Computed values

bare (111) surface of cubic bixbyite Y₂O₃, O atom (in ClMoO2; bonded to Mo, and to Y of the surface) of reacted MoO2Cl2 (split into ClMoO2 (on O and Y) and Cl (on Y)), at a coverage of 0.52/nm²
functional: r2SCAN ΔSCF on r2SCAN+rVV10 geometries
remark: not checked against measurements; other products may be lower; less sure, as electrons probably drifted into a level that the hole pulls down
O 1s XPS chemical shift referenced to the O atom bonded to Mo in the free MoO₂Cl₂ molecule: -3.52 eV
final-state contribution to the O 1s core-level shift relative to O bonded to Mo in gas-phase MoO₂Cl₂: -1.45 eV

HfO₂-on-SiO₂ dielectric stack on the (001) surface of silicon, O atom (bonded to 2 Si at 1.59 to 1.65 Å with an angle of 136°; 2.7 Å from the defect's centre; 0.6 Å into the amorphous SiO2 from the SiO2/HfO2 interface nearest the channel's upper face) at an O vacancy (charge 0; 2.7 Å into the amorphous SiO2 from the SiO2/HfO2 interface nearest the channel's upper face) in a stack
functional: HSE06 ΔSCF
remark: atoms' shifts narrowly missed their lab check; one small model of the interface
O 1s CLS vs. the same atom with the defect absent: -0.34 eV

amorphous SiO₂ film on amorphous InGaZnO₄, O atom (bonded to 1 Ga at 1.83 Å and 3 Zn at 2.02 to 2.27 Å; 6.9 Å into the amorphous InGaZnO4 from the interface) in a stack
functional: PBEsol ΔSCF on HSE06 geometries
remark: atoms' shifts narrowly missed their lab check; one small model of the interface
core-level shift (CLS) of O 1s from its mean binding energy at interior sites of the amorphous InGaZnO₄: 0.17 eV
O 1s binding energy shift without final-state screening, measured from the average line inside the amorphous InGaZnO₄: 0.15 eV
O 1s binding-energy shift due to final-state effects (reference: average line inside the amorphous InGaZnO₄ film): 0.02 eV

pristine (001) facet of m-HfO₂, O atom (bonded to H and C, and to Hf of the surface; donating an H bond to O) of intact adsorbed acetic acid, at a coverage of 0.95/nm²
functional: PBEsol ΔSCF on r2SCAN+rVV10 geometries
remark: not checked against measurements; the surface is metastable, as it has a lower form; at best metastable, as a reacted form is lower; a bond of the surface opens
BE(O 1s) − BE(O 1s of O bonded to H and C in gaseous AcOH): -1.43 eV

amorphous In-Ga-O with In:Ga = 1:2, O atom (neighbours Ga at 1.82 Å (which has 4 O), In at 2.13 Å (5 O), In at 2.15 Å (6 O)), pristine structure from quench run 2
functional: r2SCAN ΔSCF
remark: not checked against measurements; a learned potential made the glass
ΔBE(O 1s) relative to the O mean in the defect-free film: -0.18 eV

2H-WSe₂ (P6₃/mmc, hexagonal), O-for-Se substitution adjacent to a vacant W site, 2H polytype, at the measured lattice, charge -2, atom: O with 2 W at 1.95 to 1.97 Å, part of the defect
functional: HSE06 ΔSCF on r2SCAN geometries
remark: such values missed their lab check; the ground state's spin is unsure
ΔEB(O 1s) relative to O_Se (q = 0): -1.81 eV

a-Al₂O₃/ML-WSe₂, O atom (bonded to 1 H at 0.96 Å and 1 Al at 1.76 Å with an angle of 114°; 1.1 Å into the amorphous Al2O3 from the interface) in a stack
functional: r2SCAN ΔSCF on HSE06+D3(BJ) geometries
remark: atoms' shifts narrowly missed their lab check; one small model of the interface
core-level shift (CLS) of O 1s from its mean binding energy at interior sites of the amorphous Al₂O₃: -0.26 eV

monoclinic HfO₂(001) slab supported on non-crystalline SiO₂, O atom (bonded to 4 Hf at 2.13 to 2.26 Å; 3.3 Å from the defect's centre; 5.1 Å into the monoclinic HfO2 from the interface) at interstitial H (charge +1; 4.8 Å into the monoclinic HfO2 from the interface) in a stack
functional: r2SCAN ΔSCF on HSE06 geometries
remark: atoms' shifts narrowly missed their lab check; one small model of the interface
O 1s CLS vs. the same atom with the defect absent: 0.18 eV